compound; symmetry; functional; alloy formation enthalpy from the Fd-3m parent compounds KAcCl4 and CsAcCl4 [meV per atom]
ordered Cs0.25K0.75AcCl4; R-3m, #166; HSE06; -0.216